Calculated properties

| Compound | Space group | Method | Longitudinal acoustic velocity (polycrystalline average) [km s⁻¹] | Shear sound speed (polycrystalline) [km s⁻¹] | Debye characteristic temperature from elastic data [K] |
|---|---|---|---|---|---|
| antifluorite sodium selenide | - | DFT-PBEsol | 4.173 | 2.414 | 269.8 |
| strontium hydride (SrH2) | #225 | DFT-PBE | 4.906 | 2.980 | 380.8 |
| cubic BaCl2 | Fm-3m | DFT (r2SCAN) | 3.768 | 1.927 | 200.5 |